DFT results

rev-vdW-DF2 run on Rh_Ni defect 2.1 Å beneath the Al/Ni-terminated (110) surface of NiAl (remark: this method missed its lab check on pure metals) finished: incorporation energy of Rh in place of Ni with respect to crystalline Rh and ferromagnetic crystalline Ni = -0.61 eV, ΔE_seg (this site minus the equivalent site at 4.2 Å depth) = 0.00 eV
RPBE on rescaled rev-vdW-DF2 geometries run on stepped Ir(211) slab with one Sn-for-Ir substitution in its topmost atomic plane (remark: the same calculation in rev-vdW-DF2 missed its lab check on pure metals) finished: formation energy of substitutional Sn on the Ir site (relative to bulk solid α-Sn and Ir) = -2.07 eV, ΔE_seg (this site minus the equivalent site at 4.6 Å depth) = -2.97 eV
rev-vdW-DF2 run on Sb in place of one Si atom 0.4 Å below the Si-terminated TaSi2(10-12) surface (remark: this method missed its lab check on pure metals) finished: ΔE for host + SbH3(g) → host with Sb in place of one Si + 3/2 H2(g) + Si(s) = -2.14 eV, ΔE_seg (this site minus the equivalent site at 4.2 Å depth) = -2.34 eV
r2SCAN+rVV10 on rescaled rev-vdW-DF2 geometries run on Sn in place of one Si atom 4.1 Å below the Si-terminated NbSi2(10-12) surface (remark: the same calculation in rev-vdW-DF2 missed its lab check on pure metals) finished: formation energy of substitutional Sn on the Si site (relative to bulk solid α-Sn and Si) = 1.50 eV
rev-vdW-DF2 run on Cl substituting for one W atom at a depth of 3.1 Å in W(100) (remark: this method missed its lab check on pure metals) finished: substitution energy of Cl for W (Cl referenced to gas-phase HCl minus ½ H2, W to solid W) = 4.56 eV, ΔE_seg (this site minus the equivalent site at 4.6 Å depth) = -0.53 eV
rev-vdW-DF2 run on bromine replacing one aluminum atom in the outermost layer of the (110) surface of RuAl terminated by aluminum and ruthenium, off-site relaxation of Br (remark: this method missed its lab check on pure metals) finished: substitution energy of Br for Al (Br referenced to gas-phase HBr minus ½ H2, Al to solid Al) = 0.95 eV, ΔE_seg (this site minus the equivalent site at 4.2 Å depth) = -3.32 eV
RPBE on rescaled rev-vdW-DF2 geometries run on single Ta_Al defect 4.0 Å beneath the Al-terminated Al3Ti(110) surface (remark: the same calculation in rev-vdW-DF2 missed its lab check on pure metals) finished: substitution energy of Ta for Al relative to bulk Ta and bulk Al = 0.59 eV
r2SCAN+rVV10 on rescaled rev-vdW-DF2 geometries run on Ni_Al in γ-TiAl(110) (Al termination, depth 5.5 Å), Miller indices refer to the four-atom cell (remark: the same calculation in rev-vdW-DF2 missed its lab check on pure metals; the slab may have a lower magnetic state) finished: substitution energy E_sub (Ni from FM bulk Ni, Al to bulk Al) = 0.59 eV